crystal & space group & system & method & remark & defect formation energy [eV] \\
\hline
GeSi3 & Amm2 & neutral Si interstitial, under +0.75% of biaxial strain in the (11-20) plane, 32-atom cell, Ge-rich & PBEsol & doubtful & 2.47 \\